Computed values

| Compound | Symmetry | Case | Theory | Remark | Result |
|---|---|---|---|---|---|
| diamond cubic Si | Fd-3m | Co on Si's site, charge -2, spin 3/2, about Td symmetry, nucleus: Si with 1 Co at 2.31 Å and 3 Si at 2.34 to 2.35 Å, 2.31 Å from the atom with the most spin, mean of 4 alike | HSE06 hybrid DFT | sensitive to the k-mesh; rough, as it's sensitive to the k-mesh; the isotropic part lacks core polarization | eigenvalue of A(²⁹Si) closest to zero -1.31 MHz; ²⁹Si hyperfine parameter A$_{2}$ (principal values ordered by magnitude) -1.31 MHz; largest-magnitude principal value of the ²⁹Si hyperfine tensor -4.52 MHz |
| hydroxylated monoclinic ZrO$_{2}$($\bar{1}$11) with 4.5 bridging OH nm⁻² | - | H2 adsorbed on a full inhibitor layer of acetylacetone (enol) (bound by Hacac + OH* → C5H7O2* + H2O; 3.0 per nm²), 1.33 nm² cell, gas at 10 Pa | transition-state theory on HSE06-D3(BJ)//r²SCAN+rVV10 | r2SCAN+rVV10 missed its lab check on layers' densities and losses | log10 θ$_{mol}$,eq (fractional, non-reactive) at 250 °C -9.0 |
| antipolar o-ZrO$_{2}$ (Pbca) containing 3.12% Gd and 3.12% Ga on a cation basis plus compensating V_O on 1.56% of the O sublattice | - | stress-free, one quasi-random Zr30GdGaO63 cell | r2SCAN meta-GGA | not checked against measurements | ΔE relative to the polar Pca2_1 phase -8.4 meV per formula unit |
| a-InGaZnO (In:Ga:Zn = 4:2:3) | - | O atom (bonded to 2 In and 1 Ga; 2.85 Å from the defect) at an O vacancy (charge 0; the missing O was bonded to 3 In and 1 Zn; nearest metals In at 1.8 Å, Zn at 1.8 Å, In at 2.5 Å, In at 3.1 Å and Zn at 3.6 Å) | r2SCAN meta-GGA | such values missed their lab check; a learned potential made the glass | NQCC C_Q for ¹⁷O 4.31 MHz; EFG asymmetry parameter η 0.18 |
| amorphous In-Ga-Zn oxide (In:Ga:Zn = 2:1:1) | - | O atom (neighbours Ga at 1.88 Å (which has 4 O), Zn at 1.96 Å (4 O), In at 2.09 Å (4 O)), defect-free, quenched sample 5 | r²SCAN ΔSCF | not checked against measurements; a learned potential made the glass | O 1s core-level binding energy shift relative to the O average in the defect-free film 0.32 eV |
| surface-fluorinated β-Ga$_{2}$O$_{3}$(010), 11.6 F nm⁻² | - | reaction Ga* + F* + H2(g) → GaH* + HF(g) at a top Ga atom (originally bonded to 3 F and 2 O), 1.37 nm² cell | rev-vdW-DF2//r²SCAN+rVV10 | not checked against measurements; a state may be metastable; the surface is metastable, as it has a lower form | reaction energy for uptake of the ligand 0.60 eV |
| free-standing 2H-WS$_{2}$ monolayer with Ti at the S site | - | - | r²SCAN+rVV10 | - | ground-state charge for electron chemical potential at midgap 0.00 e |
| GaN | P6$_{3}$mc | B substituting for Ga at the I1 intrinsic stacking fault on (0001), charge 0 | PBEsol on r²SCAN geometries | not checked against measurements | ΔE$_{seg}$ (site adjacent to the fault plane, nearest position, negative = segregation favored) -0.016 eV |